First-principles data

La6AuAg (C2/m), Cu substituting for Ag, 1 in 4 by DFT-r2SCAN => average DOS within approximately ±0.4 eV of the Fermi level 1.126 states/eV per atom
Ta2Nb4As3P3 (Imm2), neutral Ta vacancy (next to 2 As and 4 P), 48-atom cell by DFT-r2SCAN => average DOS within approximately ±0.4 eV of the Fermi level 0.350 states/eV per atom
tetragonal Au2 Nb3 (I4/mmm, no. 139) by SOGGA => average DOS within approximately ±0.4 eV of the Fermi level 0.665 states/eV per atom
rhombohedral Co1 La2 Ru3 (R$\bar{3}$m, no. 166) by DFT-r2SCAN => average DOS within approximately ±0.4 eV of the Fermi level 0.945 states/eV per atom, spin polarisation near the Fermi level -19.06 %, maximum atom-resolved spin moment 1.685 Bohr magnetons
RhPt4Cu7 (P-3m1), Al substituting for Pt (site 2 of 2), 6.25% Al by DFT-r2SCAN => average DOS within approximately ±0.4 eV of the Fermi level 0.519 states/eV per atom
tetragonal Nb2 Rh1 V1 (P4$_2$/mmc, no. 131), tungsten on the vanadium site ($\mathrm{W_{V}}$), 1/8 substitution by DFT-r2SCAN => average DOS within approximately ±0.4 eV of the Fermi level 0.959 states/eV per atom
orthorhombic Mo6 Ta1 W5 (Immm, no. 71), neutral molybdenum vacancy ($\mathrm{V_{Mo}}$) (next to 2 Ta and 6 W), 24-atom supercell by DFT-r2SCAN => average DOS within approximately ±0.4 eV of the Fermi level 0.491 states/eV per atom
gamma′-trinickel aluminide (Pm$\bar{3}$m, no. 221), manganese on the aluminum site ($\mathrm{Mn_{Al}}$), 1/8 substitution by DFT-HSE06 => average DOS within approximately ±0.4 eV of the Fermi level 0.229 states/eV per atom, spin polarisation near the Fermi level 3.22 %, total magnetization of the cell 14.47 Bohr magnetons, maximum atom-resolved spin moment 4.020 Bohr magnetons
trigonal Al9 Cu2 Ni2 Pt2 (P$\bar{3}$m1, no. 164), gallium on the aluminum site ($\mathrm{Ga_{Al}}$) (next to 6 Ni), 1/27 substitution by optB88-vdW => average DOS within approximately ±0.4 eV of the Fermi level 0.213 states/eV per atom
GeSi8C3 (Pmm2) by TM => average DOS within approximately ±0.4 eV of the Fermi level 0.113 states/eV per atom
Mn3AlB4 (Pmmm) by WC => average DOS within approximately ±0.4 eV of the Fermi level 0.507 states/eV per atom, spin polarisation near the Fermi level 12.77 %, maximum atom-resolved spin moment 1.592 Bohr magnetons
tetragonal Al6 Ta1 V1 (P4/mmm, no. 123), germanium on the aluminum site ($\mathrm{Ge_{Al}}$) (next to 8 Al and 4 V), 16.7% Ge doping by DFT-PBEsol => average DOS within approximately ±0.4 eV of the Fermi level 0.484 states/eV per atom
tetragonal Al1 Cu4 Ge3 Y2 (P$\bar{4}$m2, no. 115), zinc on the aluminum site ($\mathrm{Zn_{Al}}$), 1/4 substitution by DFT-PBEsol => average DOS within approximately ±0.4 eV of the Fermi level 0.335 states/eV per atom
orthorhombic Pd1 Sr4 Zn3 (Pmm2, no. 25), gallium on the zinc site ($\mathrm{Ga_{Zn}}$) (site 3 of 3), 1/12 substitution by DFT-HSE06 => average DOS within approximately ±0.4 eV of the Fermi level 0.577 states/eV per atom
monoclinic Hf5 N6 Ti1 (P2/m, no. 10) by DFT-PBEsol => average DOS within approximately ±0.4 eV of the Fermi level 0.326 states/eV per atom
monoclinic Ge2 Sn3 (Cm, no. 8) by DFT-r2SCAN => average DOS within approximately ±0.4 eV of the Fermi level 0.414 states/eV per atom
MgScSe2 (R3m), P substituting for Se (site 1 of 2), 1 in 14 by r2SCAN+SOC => average DOS within approximately ±0.4 eV of the Fermi level 0.501 states/eV per atom
cubic Cu (copper) (Fm$\bar{3}$m, no. 225) by PBEsol+SOC => average DOS within approximately ±0.4 eV of the Fermi level 0.299 states/eV per atom
Hf3PdNi2Al3 (P-62m), Co substituting for Ni, 16.7% Co by r2SCAN+SOC => average DOS within approximately ±0.4 eV of the Fermi level 0.399 states/eV per atom
tetragonal Au3 In1 Zr4 (P4/mmm, no. 123), neutral antisite zirconium on the indium sublattice ($\mathrm{Zr_{In}}$), 32-atom supercell by DFT-r2SCAN => average DOS within approximately ±0.4 eV of the Fermi level 0.967 states/eV per atom
orthorhombic Bi1 Ga3 Pt4 Sr2 (C222, no. 21), tin on the gallium site ($\mathrm{Sn_{Ga}}$) (4-fold site), 1/9 substitution by DFT-HSE06 => average DOS within approximately ±0.4 eV of the Fermi level 0.342 states/eV per atom
monoclinic Pd5 Te1 (C2/m, no. 12) by DFT-PBEsol => average DOS within approximately ±0.4 eV of the Fermi level 0.632 states/eV per atom
Ta$_4$AlC$_3$ MAX phase, ruthenium on the tantalum site ($\mathrm{Ru_{Ta}}$) (6-fold site), 12.5% Ru doping by DFT-PBEsol => average DOS within approximately ±0.4 eV of the Fermi level 0.361 states/eV per atom
cubic Co1 Cu1 Ni1 Si1 (F$\bar{4}$3m, no. 216), manganese on the cobalt site ($\mathrm{Mn_{Co}}$), 1/8 substitution by DFT-PBEsol => average DOS within approximately ±0.4 eV of the Fermi level 0.635 states/eV per atom, spin polarisation near the Fermi level -0.35 %
rhombohedral Cu4 Ni2 Pt1 (R3m, no. 160), iron on the nickel site ($\mathrm{Fe_{Ni}}$) (site 1 of 2), 25% Fe doping by DFT-r2SCAN => average DOS within approximately ±0.4 eV of the Fermi level 0.640 states/eV per atom, spin polarisation near the Fermi level -39.32 %, total magnetization of the cell 3.879 Bohr magnetons, maximum atom-resolved spin moment 2.879 Bohr magnetons
tetragonal Cr3 W1 (P4/mmm, no. 123) by DFT-PBEsol => average DOS within approximately ±0.4 eV of the Fermi level 0.750 states/eV per atom, spin polarisation near the Fermi level -2.84 %, maximum atom-resolved spin moment 0.275 Bohr magnetons
monoclinic Cu1 Mg5 Rh6 (C2/m, no. 12), gold on the rhodium site ($\mathrm{Au_{Rh}}$) (next to 2 Cu, 6 Mg and 6 Rh), 1/12 substitution by DFT-HSE06 => average DOS within approximately ±0.4 eV of the Fermi level 0.424 states/eV per atom
Y2Hf3Zn2 (R3m), In substituting for Zn (next to 4 Hf, 4 Y and 3 Zn), 1 in 8 by DFT-r2SCAN => average DOS within approximately ±0.4 eV of the Fermi level 0.667 states/eV per atom
trigonal P2 Pd2 Zr1 (P$\bar{3}$m1, no. 164) by DFT-r2SCAN => average DOS within approximately ±0.4 eV of the Fermi level 0.540 states/eV per atom
WTiSi3C5 (P3m1), B substituting for C (next to 1 Si and 3 Ti), 1 in 20 by DFT-PBEsol (remark: doubtful: the cells may differ in a second way, such as a distortion that only some of them made, so their differences needn't come from the stated change) => average DOS within approximately ±0.4 eV of the Fermi level 0.259 states/eV per atom
trigonal Pd1 Tl1 Yb1 (P31m, no. 157), indium on the thallium site ($\mathrm{In_{Tl}}$), 1/9 substitution by DFT-HSE06 => average DOS within approximately ±0.4 eV of the Fermi level 0.409 states/eV per atom
Sr2Ti2Bi2OF2 (Fmmm) by HSE12 => average DOS within approximately ±0.4 eV of the Fermi level 0.241 states/eV per atom